Simulation summary

MnFeSi$_{2}$ (P4/mmm)
functional: WC
remark: doubtful: it includes the strain energy of another functional's geometry
formation enthalpy: -0.49 eV atom⁻¹

Mo$_{2}$Ag$_{2}$CuAl$_{3}$ (P4mm)
functional: hybrid DFT (HSE06)
formation enthalpy: 0.14 eV atom⁻¹

RbKCuAs (P2$_{1}$/m)
functional: DFT (r2SCAN)
formation enthalpy: -0.44 eV atom⁻¹

LaAg$_{5}$Te$_{4}$ (C2/m)
functional: hybrid DFT (HSE06)
remark: doubtful: it includes the strain energy of another functional's geometry
formation enthalpy: -0.57 eV atom⁻¹

KAgH$_{3}$ (I4/mmm)
functional: DFT (PBEsol)
formation enthalpy: -0.05 eV atom⁻¹

Cd$_{2}$Al$_{2}$Te$_{4}$Se (P-3m1)
functional: MS2
remark: doubtful: it includes the strain energy of another functional's geometry
formation enthalpy: -0.41 eV atom⁻¹

NbMoN$_{2}$ (P-3m1)
functional: PET-OMat-S (machine-learned potential)
formation enthalpy: -0.71 eV atom⁻¹

VCu$_{3}$ (Fm-3m)
functional: DFT (PBEsol)
formation enthalpy: 0.15 eV atom⁻¹

Ga$_{2}$AlPAs$_{2}$ (Imm2)
functional: PET-OMAD-S (machine-learned potential)
formation enthalpy: -0.38 eV atom⁻¹

Zn$_{3}$GeS$_{2}$Se$_{2}$ (Cmmm)
functional: DFT (r2SCAN)
formation enthalpy: -0.46 eV atom⁻¹

WAs$_{2}$ (C2/m)
functional: DFT (r2SCAN)
formation enthalpy: 0.57 eV atom⁻¹

Hf$_{3}$Si$_{2}$ (P4/mbm)
functional: optB88-vdW
formation enthalpy: -0.75 eV atom⁻¹

Zn$_{2}$Cd$_{2}$SeTe$_{3}$ (Amm2)
functional: MACE-MPA-0 (machine-learned potential)
formation enthalpy: -0.52 eV atom⁻¹

Ni$_{2}$CuAl$_{4}$ (R-3m)
functional: DFT-LDA
remark: doubtful: it includes the strain energy of another functional's geometry
formation enthalpy: -0.50 eV atom⁻¹

SrLi$_{6}$Zn$_{4}$ (P-6m2)
functional: MACE-MPA-0 (machine-learned potential)
formation enthalpy: -0.12 eV atom⁻¹

Co$_{2}$Pd$_{2}$Cu (I4mm)
functional: PET-OMat-S (machine-learned potential)
formation enthalpy: 0.02 eV atom⁻¹

InGaMgO$_{4}$ (R3m)
functional: DFT (r2SCAN)
formation enthalpy: -2.25 eV atom⁻¹

Bi$_{3}$SbTe$_{6}$ (R-3m), R-3m configuration, 0% heteroatomic pairs
functional: MS-B86bl
remark: doubtful: it includes the strain energy of another functional's geometry
formation enthalpy: -0.19 eV atom⁻¹

ordered W$_{0.5}$Mo$_{2.5}$Al (P-4m2)
functional: DFT (PBEsol)
formation enthalpy: -0.22 eV atom⁻¹

Ga4B2N4AsP (Cm)
functional: mBEEF
remark: doubtful: it includes the strain energy of another functional's geometry
formation enthalpy: -0.39 eV atom⁻¹

Pd2AuBi4 (R-3m)
functional: DFT-LDA
remark: doubtful: it includes the strain energy of another functional's geometry
formation enthalpy: -0.20 eV atom⁻¹

NaSrGeNbO$_{6}$ (F-43m)
functional: hybrid DFT (HSE06)
formation enthalpy: -2.50 eV atom⁻¹

Mg$_{2}$Cd$_{3}$Se$_{3}$Te$_{2}$ (R3m)
functional: DFT-LDA
remark: doubtful: it includes the strain energy of another functional's geometry
formation enthalpy: -0.63 eV atom⁻¹

LaMn$_{2}$GeSi (I4mm)
functional: DFT (PBEsol)
formation enthalpy: -0.53 eV atom⁻¹

Ba$_{2}$Ni$_{4}$In$_{3}$Ga (P-4m2)
functional: PET-OMat-S (machine-learned potential)
formation enthalpy: -0.18 eV atom⁻¹

ScIr$_{2}$Co (P4/mmm)
functional: DFT (PBEsol)
formation enthalpy: -0.43 eV atom⁻¹

NbCo$_{2}$Pt (Fm-3m)
functional: PET-OMat-S (machine-learned potential)
formation enthalpy: -0.16 eV atom⁻¹

Fe$_{5}$Co$_{4}$Si$_{3}$ (Imm2)
functional: SevenNet-0 (machine-learned potential)
formation enthalpy: -0.40 eV atom⁻¹

Co$_{3}$Rh$_{5}$ (P4/mmm)
functional: DFT-LDA
remark: doubtful: it includes the strain energy of another functional's geometry
formation enthalpy: 0.07 eV atom⁻¹

ordered Sc$_{0.5}$Ga$_{0.5}$N (R-3m)
functional: DFT (PBEsol)
formation enthalpy: -1.10 eV atom⁻¹

Hf$_{4}$TaN$_{4}$ (I4/m)
functional: TM
formation enthalpy: -1.62 eV atom⁻¹

AgAuIn$_{2}$Te$_{4}$ (I-4)
functional: DFT (r2SCAN)
formation enthalpy: -0.34 eV atom⁻¹